| compound | space group | case | functional | remark | result | observed |
|---|---|---|---|---|---|---|
| Ba3SnTi2O9 | P4/mmm | - | mBJ | - | computed energy band gap 2.69 eV | - |
| ReTe2 | Pa-3 | - | DFT-PBEsol | - | density of states within about 0.4 eV of the Fermi energy 1.019 states/eV per atom | - |
| FeNiB2 | P21/m | - | DFT-PBEsol | - | average volume per atom 7.7 Å3/atom | - |
| ordered Zr0.4Ti0.6N | C2/m | +2.4% uniaxial strain along [001], other dimensions held | DFT-PBE | - | density of states within about 0.2 eV of the Fermi energy 0.435 states/eV per atom; strain energy per atom 7.795 meV atom⁻¹; uniaxial stress σ (positive in tension) 9.805 GPa | - |
| LuFe6Ge3Si3 | P-6m2 | +2.4% uniaxial strain along [0001] | DFT-PBEsol | - | average volume per atom 12.9 Å3/atom | - |
| Ni4N | P-43m | - | DFT-PBE | - | heat of formation 0.20 eV atom⁻¹ | - |
| Sr2BiNbO6 | Pmm2 | - | HSE06@PBE | - | computed lowest direct band-gap energy E_dir 3.324 eV | - |
| hexagonal GeSb4Te7 | - | -0.8% biaxial strain in the (0001) plane | rVV10 | - | lowest optical phonon frequency at Γ (imaginary shown as negative) 12.26 cm⁻¹ | - |
| InCu2 | P6/mmm | - | DFT-PBE | - | average volume per atom 15.6 Å3/atom | - |
| ordered In0.5Ga0.5S | P-6m2 | - | PBE0@PBE | - | computed lowest direct band-gap energy E_dir 2.522 eV | - |
| dyscrasite (Ag3Sb) | Pmm2 | -1% biaxial strain in the (100) plane | DFT-PBE | - | computed energy band gap 0.00 eV | unstrained Ag3Sb (phase not stated): band gap = 0 eV (metallic, no gap) |
| Be3ZnSe4 | R3m | on the lattice of Be3ZnS4 | DFT-PBEsol | - | ε_s 7.8 | - |
| LaBiAl2O6 | P4/mmm | - | LAK | doubtful | reciprocal of the direction-averaged inverse hole effective mass 1.252 mₑ | - |
| SrZnSn2O6 | P4/mmm | - | DFT-PBE | - | lowest optical phonon frequency at Γ (imaginary shown as negative) -208.4 cm⁻¹ | - |
| ZrVFe | Amm2 | - | DFT-PBE | - | heat of formation -0.20 eV atom⁻¹ | - |
| MoCo2Ni | Pmm2 | on the lattice of MnCo2Ni | DFT-PBE | - | density of states within about 0.2 eV of the Fermi energy 1.118 states/eV per atom; average Fermi velocity 2.591 10⁵ m/s; spin polarization near the Fermi level -19.02 % | - |